{"formula": "Sn3TiSSe7", "sg": "P3m1, No. 156", "case": "-0.75% biaxial strain parallel to (0001)", "xc": "LAK", "calculated electronic band gap [eV]": 0.43}